the potassium barium bismuth oxide KBaBiO4 [P4/nmm] was studied in HSE06, where its theoretical band gap equals 2.42 eV.
Within G0W0 with spin-orbit coupling, Ruddlesden–Popper Ba3O7Zr2 is found to have a theoretical band gap of 5.21 eV.
Within the study of doping limits (r²SCAN, against HSE06's band edges), PS4SrTl [Pnma] is found to have a n-type doping limit below the conduction-band bottom of 0.92 eV.
Within r²SCAN+rVV10, Sr3Si2As4 [C2/c] is found to have a density of 4.27 g/cm³, an energy above competing phases of -55 meV/atom and a cohesive energy of 4.09 eV/atom.
Within r²SCAN+rVV10, the mercury indium telluride HgIn4Te3 [P2/c] is found to have a net magnetic moment of 0.00 μB/atom.
Within r²SCAN+rVV10, a (10-11) slab of thallium scandium selenide TlSc4Se3 [P63/mmc] is found to have a surface energy of 0.98 J/m2.
The (100) surface of Ta4Co4Si7 [I4/mmm] was studied in r²SCAN, where its adsorption energy of H by r2SCAN equals -0.97 eV, its adsorption energy of OH by r2SCAN equals -1.437 eV and its adsorption energy of H less that of OH by r2SCAN equals 0.47 eV.
The (112) surface of Ta2V3Si3 [I4cm] was studied in r²SCAN, where its surface energy equals 2.48 J/m2.
modderite (AsCo) was studied in r²SCAN, where its largest atomic moment equals 0.38 μB, its magnetisation equals 0.15 T, its size of the spin polarisation at Fermi level equals 48 % and its lead of parallel spins over the best other order equals 11 meV per magnetic atom.
Within HSEsol, the actinium indium aluminum antimonide AcIn3Al8Sb12 [P1] is found to have a formation energy of -0.26 eV/atom.
A (101) slab of byströmite (MgO6Sb2) was studied in r²SCAN+rVV10, where its surface energy equals 1.82 J/m2.
Within r²SCAN+U+rVV10, BrCrO [Pmmn] is found to have a formation energy of -1.71 eV/atom.
Within DD-r²SCANH with spin-orbit coupling, double perovskite La2O6PtZn is found to have a theoretical band gap of 3.60 eV.
A (113) slab of Co3Ni8 intermetallic [C2/m] was studied in r²SCAN, where its adsorption energy of whole H2S in r2SCAN equals -0.70 eV.
Al on Si's site in 24R-SiC [R3m] was studied in the study of a defect (r²SCAN, against HSE06's band edges, with one trapped carrier's self-interaction removed), where its defect's formation energy in mid-gap, under the growth that favours it equals 0.87 eV.
an InSTe(001) slab [P21/c] was studied in r²SCAN+rVV10, where its semilocal ionisation energy equals 5.19 eV and its semilocal electron affinity equals 4.58 eV.
Within r²SCAN, a (0001) slab of TmNi3Ga2 intermetallic [P6/mmm] is found to have an adsorption energy of whole H2S in r2SCAN of -0.91 eV.
Within r²SCAN, AgCsPSe3 [P21/c] is found to have an electronic permittivity by r2SCAN of 5.21.
C2SiZr3 [P63/mmc] was studied in r²SCAN, where its formation energy equals -0.92 eV/atom.
SbO(PO4) [C2/c] was studied in r²SCAN, where its net magnetic moment equals 0.00 μB/atom.
In2O5P [P-1] was studied in r²SCAN, where its density equals 5.63 g/cm³, its energy above competing phases equals -16 meV/atom and its cohesive energy equals 4.88 eV/atom.
Within r²SCAN, the (010) surface of Cu2CdSiTe3Se [Cm] is found to have an adsorption energy of whole H2 in r2SCAN of -0.07 eV.
Experimentally, La3Si2 (P4/mbm) has a density of 5.633 g/cm³ (X-ray). the lanthanum silicide La3Si2 [P4/mbm] was studied in r²SCAN, where its density equals 5.55 g/cm³, its energy above competing phases equals 12 meV/atom, its cohesive energy equals 4.93 eV/atom and its states at Fermi level equals 0.80 per eV per atom.
Within r²SCAN, the cesium iron arsenide CsFe4As2 [R-3m] (remark: the magnetic order is undecided) is found to have a largest atomic moment of 2.83 μB, a magnetisation of 0.93 T, a size of the spin polarisation at Fermi level of 4 % and a lead of parallel spins over the best other order of 0.0 meV per magnetic atom.